Simulation summary

In5Al3Sb8 (Cm)
functional: r²SCAN
conduction-band effective mass: 0.05 m0

TlNaCdO2 (C2/m)
functional: MVS
conduction-band effective mass: 0.32 m0